First-principles data

In experiments on TaON (P21/c), the band gap is 2.4 eV (powder, metal-loaded photocatalyst). When β-tantalum oxynitride is calculated with r2SCANh, the theoretical band gap is 3.07 eV.
When O₄RuTl [P2₁/c] is calculated with r²SCAN, the density is 8.41 g/cm³, the energy above competing phases is 14 meV/atom and the cohesive energy is 4.23 eV/atom.